compound	space group	theory	single-crystal elastic constant C33 [GPa]	single-crystal elastic constant C44 [GPa]	single-crystal elastic constant C66 [GPa]
rhombohedral tetraboron carbide	R$\bar{3}$m, No. 166	SCAN	556	158	209